Computed values

We ran r²SCAN-D4//ωB97X-D3(BJ) on dissociative electron capture by gaseous WCl5(NCO) to form the WCl5⁻ anion and neutral NCO (remark: not checked against measurements) and found that its minimum energy thermochemically required for the reaction at 0 K is -0.22 eV.
When the gas-phase dissociative electron attachment e⁻ + WCl5(PMe3) → WCl4(PMe3)⁻ + Cl is calculated with PBE0-D3(BJ)//ωB97X-D3(BJ) (remark: not checked against measurements), the minimum energy thermochemically required for the reaction at 0 K is 0.70 eV.
We ran PBE0-D3(BJ)//ωB97X-D3(BJ) on the gas-phase ion-pair formation e⁻ + MnI(CO)3 → Mn(CO)3⁺ + I⁻ + e⁻ (remark: not checked against measurements; a ground state's spin is unsure) and found that its minimum energy thermochemically required for the reaction at 0 K is 6.43 eV.
We ran B2GP-PLYP-D3(BJ)//ωB97X-D3(BJ) on the gas-phase ion-pair dissociation e⁻ + C2F2 → C2F⁺ + F⁻ + e⁻ (parent molecule: difluoroacetylene) (remark: not checked against measurements) and found that its minimum energy thermochemically required for the reaction at 0 K is 13.22 eV.
We ran ωB97M-V//ωB97X-D3(BJ) on the gas-phase dissociative electron attachment e⁻ + SnHCl → SnH⁻ + Cl (remark: not checked against measurements) and found that its minimum energy thermochemically required for the reaction at 0 K is 2.76 eV.
When the gas-phase ion-pair formation e⁻ + Mo(NtBu)Me2 → MoMe2⁻ + NtBu⁺ (rearranged) + e⁻ is calculated with PBE0-D3(BJ)//ωB97X-D3(BJ) (remark: not checked against measurements; a ground state's spin is unsure), the minimum energy thermochemically required for the reaction at 0 K is 9.77 eV.
When the gas-phase dissociative ionization e⁻ + AsMe2(NCO) → AsMe(NCO) + CH3⁺ + 2 e⁻ is calculated with PBE0-D3(BJ)//ωB97X-D3(BJ) (remark: not checked against measurements), the minimum energy thermochemically required for the reaction at 0 K is 12.64 eV.
When the gas-phase dissociative ionization e⁻ + SiF2(NMe2) → SiF(NMe2)⁺ + F + 2 e⁻ is calculated with B2GP-PLYP-D3(BJ)//ωB97X-D3(BJ) (remark: not checked against measurements), the minimum energy thermochemically required for the reaction at 0 K is 13.25 eV.